DFT results

LAK predicts that the lanthanum manganese indium boride LaMn2In2B (P4/mmm) (remark: doubtful: it includes the strain energy of another functional's geometry) has a formation energy of -0.18 eV/atom. r2SCAN+rVV10 gives Hf2CrIr intermetallic (P4/mmm) (remark: doubtful: it includes the strain energy of another functional's geometry) a formation energy of -0.52 eV/atom. DFT (PBEsol) predicts that the silver tin bismuth telluride AgSnBi2Te4 (P2/m) has a formation energy of -0.14 eV/atom. MACE-MPA-0 (machine-learned potential) gives GeO4Sn (I-4) a formation energy of -1.66 eV/atom. DFT (r2SCAN) gives the niobium nickel silicide NbNi3Si2 (C2/m) a formation energy of -0.56 eV/atom. DFT (r2SCAN) gives Sc3Cu intermetallic (Cmcm) a formation energy of -0.12 eV/atom. DFT (r2SCAN) gives PdPtNi2Ge2 (P4mm) a formation energy of -0.42 eV/atom. DFT (PBEsol) gives MgFeO2 (P4/mmm) a formation energy of -1.77 eV/atom. hybrid DFT (HSE06) predicts that Mn8C (Fm-3m) (remark: doubtful) has a formation energy of 0.31 eV/atom. vdW-DF-cx predicts that the mercury zinc selenide Hg2Zn5Se7 (I-4m2) has a formation energy of -0.50 eV/atom. TM gives Ti2SSe3 (P21/m) (remark: doubtful: it includes the strain energy of another functional's geometry) a formation energy of -1.10 eV/atom. DFT (r2SCAN) predicts that the manganese aluminum silicide MnAl2Si (P63/mmc) has a formation energy of -0.20 eV/atom. MACE-MPA-0 (machine-learned potential) predicts that BiO6PbSbSr (F-43m) has a formation energy of -1.72 eV/atom. AM05 gives HfS8SiTiZr (I-4) (remark: doubtful: it includes the strain energy of another functional's geometry) a formation energy of -1.05 eV/atom. PBEsol+D3(BJ) predicts that SnTe2 (tin ditelluride) (Fd-3m) (remark: doubtful: it includes the strain energy of another functional's geometry) has a formation energy of -0.05 eV/atom. rev-vdW-DF2 predicts that the niobium platinum selenide NbPt2Se6 (C2/m) has a formation energy of -0.43 eV/atom. DFT (r2SCAN) predicts that SrFeAl2 intermetallic (Cmcm) (remark: not the ground state) has a formation energy of -0.09 eV/atom. hybrid DFT (HSE06) gives Ga4Al3N7 (R3m) a formation energy of -0.61 eV/atom. MACE-MPA-0 (machine-learned potential) predicts that FeCo4AgGa2 intermetallic (P4/mmm) has a formation energy of -0.03 eV/atom. DFT (r2SCAN) predicts that the hafnium manganese sulfide Hf2MnS4 (C2/m) has a formation energy of -1.59 eV/atom. hybrid DFT (HSE06) predicts that Nb2Co3Cu intermetallic (R-3m) has a formation energy of 0.40 eV/atom. SevenNet-0 (machine-learned potential) gives ZrTiVS6 (Cm) (remark: doubtful: it includes the strain energy of another functional's geometry) a formation energy of -1.17 eV/atom. DFT (r2SCAN) gives Zr4CN (Cmmm) a formation energy of -1.08 eV/atom. BEEF-vdW predicts that the zirconium tantalum nickel germanide ZrTaNi2Ge4 (P4mm) has a formation energy of -0.38 eV/atom.